formula, space group, system, functional, remark, result, measured
TaW2Mo5, I4/mmm, -, EAM (force field), -, mean atomic volume 16 Å³ per atom, -
Al₄Ru₃, R-3m, -, r²SCAN, -, formation energy from the elements -0.6 eV per atom, -
SnZn₂PbTe₄, Pmmm, -, PBEsol, "doubtful: the average over energy may be far from the value at the Fermi level itself, and can even change the other way", density of states N(E) averaged over approximately E_F ± 0.2 eV 0.276 states/eV per atom, -
InHgCuTe₃, Cm, -, LDA, -, mean atomic volume 31 Å³ per atom, -
Mg₆SSe₄Te, P3m1, -, MACE-MPA-0 (machine-learned potential), -, mean atomic volume 28 Å³ per atom, -
PtRhV₂, P4/mmm, -, HISS, -, mean atomic volume 13 Å³ per atom, -
CrZnRbF₆, P312, -, PET-OMat-S (machine-learned potential), without LO-TO splitting, highest phonon wavenumber at q = 0 (without LO–TO splitting) 508 cm⁻¹, -
V₆ZrHfGe₄, Amm2, +2.4% (001) biaxial strain, r²SCAN, -, mean atomic volume 16 Å³ per atom, -
In4Al2PAs5, P3m1, -, PBEsol, -, lowest zone-centre optic mode frequency (negative when imaginary) 31.54 cm⁻¹, -
Pt₁₀Mn, C2/m, -, PET-OMat-S (machine-learned potential), -, bulk modulus B_0 212 GPa, -
TiCr₄C₅, R-3m, -, PET-OMat-S (machine-learned potential), -, formation energy from the elements -0.1 eV per atom, -
SnSi₃C₂Ge₂, Cm, at 1.5 GPa, WC, -, mean atomic volume 16 Å³ per atom, -
Rh₃Pu, Pm-3m, +1.2% (111) biaxial strain, HSE06, -, calculated electronic band gap 0.0 eV, "unstrained Rh3Pu (AuCu3 type, Pm-3m): band gap = 0 eV (metallic, no gap)"
AsTe, Fm-3m, strained +3.6% in shear between [001] and [110], HSE06, -, density of states N(E) averaged over approximately E_F ± 0.2 eV 0.471 states/eV per atom; avg. Fermi velocity v_F 16.34 10⁵ m/s, -
Ca2SnO4, Fddd, -, LDA, doubtful: it includes the strain energy of another functional's geometry, formation energy from the elements -2.7 eV per atom, -
Mn₂HfSb₂, I4/mmm, -, r²SCAN, -, bulk modulus B_0 85 GPa, -
AlVIr₂, Fm-3m, -, PET-OMat-S (machine-learned potential), -, mean atomic volume 14 Å³ per atom, -
MnLa₂O₄, Cmce, using the La₂CuO₄ cell parameters, LDA, -, net magnetization 0.5 μB/atom, -
Zr2CoNiSi2, C2/m, +0.75% uniaxial strain along [100], r2SCAN+SOC, -, density of states N(E) averaged over approximately E_F ± 0.2 eV 0.543 states/eV per atom, -
Ir2Ge3, C2/c, -, PET-OMat-S (machine-learned potential), -, mean atomic volume 18 Å³ per atom, -
NbSrPO₂, P4/mmm, -, HSE06, -, density of states N(E) averaged over approximately E_F ± 0.2 eV 0.025 states/eV per atom, -
Ga₄In₃P₆As, Cm, -1.5% (100) biaxial strain, r²SCAN, -, direction-averaged hole mass m_h (harmonic mean) 0.205 m0; energy relative to the unstrained structure 5.250 meV atom⁻¹; average of the two in-plane principal stresses (tension taken as positive) -2.420 GPa, -
Ta7Cr, I4/mmm, -, MACE-MPA-0 (machine-learned potential), -, mean atomic volume 17 Å³ per atom, -
TeF₆, Im-3m, at 6 GPa, rev-vdW-DF2, -, mean atomic volume 15 Å³ per atom, -